| Compound | Case | Method | Remark | Result |
|---|---|---|---|---|
| chlorinated α-Al₂O₃(0001) with surface densities of 5.1 nm⁻² terminal Cl and 5.1 nm⁻² bridging OH | reaction O-H* + AlCl3 → O-AlCl2* + HCl (first ligand exchange), in-plane supercell area of 1.37 nm² | transition-state theory on r²SCAN+rVV10 | this method missed its lab check on barriers; a higher saddle may lie on the way | log10 of the reaction rate per free site (s⁻¹) from the gas phase at 1 Torr and 100 °C -14.1; log10 of the reaction rate per free site (s⁻¹) from the gas phase at 1 Torr and 200 °C -11.2; log10 of the reaction rate per free site (s⁻¹) from the gas phase at 1 Torr and 300 °C -9.3; log10 of the reaction rate per free site (s⁻¹) from the gas phase at 1 Torr and 400 °C -8.0; common logarithm of the rate coefficient in s⁻¹ for reaction from the adsorbed state at T = 100 °C -11.3; common logarithm of the rate coefficient in s⁻¹ for reaction from the adsorbed state at T = 200 °C -6.6 |
| F/NH-terminated β-Si₃N₄(0001) (6.0 F/nm², 6.0 NH/nm²) | ligand transfer F* + AlCl2(CH3) → Cl* + AlFCl(CH3), which hands Cl to a top Si atom (originally bonded to 3 N and 1 F), surface area of 1.50 nm² per cell | transition-state theory on rev-vdW-DF2//r²SCAN+rVV10 | r2SCAN+rVV10 missed its lab check on barriers; a higher saddle may lie on the way; a lower path may exist | log10 of the reaction rate per free site (s⁻¹) from the gas at 1 Torr and 150 °C -8.2; log10 of the reaction rate per free site (s⁻¹) from the gas at 1 Torr and 250 °C -6.6; log10 of the reaction rate per free site (s⁻¹) from the gas at 1 Torr and 350 °C -5.5; log10 of the unimolecular rate constant in s⁻¹ at 150 °C, adsorbed state to transition state -3.9; log10 of the unimolecular rate constant in s⁻¹ at 250 °C, adsorbed state to transition state -0.8; log10 of the unimolecular rate constant in s⁻¹ at 350 °C, adsorbed state to transition state 1.3 |